Computed values

Si11C (P3m1)
functional: optB88-vdW
formation energy from the elements: 0.2 eV per atom

AgCuHgSiS4 (I-4)
functional: HSE06
V/N: 21 A^3/atom

K2H2S (C2/c)
functional: r2SCAN
formation energy from the elements: -0.8 eV per atom

InGeSb2 (R-3m)
functional: AM05
electronic DOS in a window of about ±0.2 eV centered on the Fermi energy: 0.509 states/eV per atom
average v_F: 9.926 10⁵ m/s

C3BrN (P21/m), P = 1 GPa
functional: rVV10
frequency of the lowest Γ-point optical mode (negative values denote imaginary frequencies): 46.68 cm-1

LuMnNO (P4/mmm)
functional: r2SCAN+SOC
remark: not the ground state
calculated energy gap: 0.0 eV

CaPbO2S (P4mm)
functional: SevenNet-l3i5 (machine-learned potential)
Voigt–Reuss–Hill shear modulus: 22.42 GPa
E_VRH: 58.90 GPa
elastic stiffness coefficient c11: 83.66 GPa
elastic stiffness coefficient c12: 49.17 GPa
elastic stiffness coefficient c13: 27.97 GPa
elastic stiffness coefficient c33: 97.18 GPa

CsInCdBr6 (P312)
functional: PBEsol
remark: doubtful
harmonic mean of the directional hole effective masses: 2.328 m_e